Computed values

formula, system, method, remark, result
reaction SiI* + H* → HI* + Si* on Si-terminated HfSi(210) (axes b < c < a), -, r2SCAN+rVV10//rev-vdW-DF2, "the same calculation in rev-vdW-DF2 missed its lab check; the path's real top is probably higher; only an estimate, as no saddle converged", activation energy E_a (reference: reactants adsorbed separately) 1.18 eV
elementary step PCH₃* + * → CH₃* + P* on Cu(111), -, rev-vdW-DF2, not checked against measurements, "reaction energy relative to isolated adsorbed species, without coadsorbate interactions 0.66 eV"
interstitial H near the Al₂O₃/Si(001) interface, "6.3 Å into the amorphous Al2O3 from interface 1, the upper (001) face of Si against Al2O3, bonded to 1 O at charge +1, bonded to 2 Al at charge -1", HSE06 hybrid DFT, one site in one model; one charge is only metastable; includes a wider rearrangement of the stack; not converged with the cell's size; its depth differs with its charge; this method missed its lab check, "+1/-1 trap level above the silicon valence band edge 1.17 eV; E_C − E_t (+1/-1, Si) -0.04 eV; trap energy E_T − E_V for the +1/-1 transition, with respect to the a-Al₂O₃ valence band 3.86 eV; (+1/-1) charge transition level below the CBM of amorphous Al₂O₃ 1.58 eV"
HBr attack on a Zn(OH)(H₂O)₂-SeH cluster representing ZnSe with Zn–Se bond rupture in aqueous medium, "3 further explicit waters, etchant at 1 mol/L, its parts already together, an alternative to the lowest path found, direct path with no adduct", PBE0-D3(BJ)/SMD//B3LYP-D4, "this method missed its lab check; the metal has fewer neighbors than in many solids, so may react far more easily than its film; the metal may hold too few waters; ωB97M-V's barriers on metals are below measured ones", "ΔG‡(25 °C, largest rise from reactants or any earlier minimum) 65.9 kJ mol⁻¹"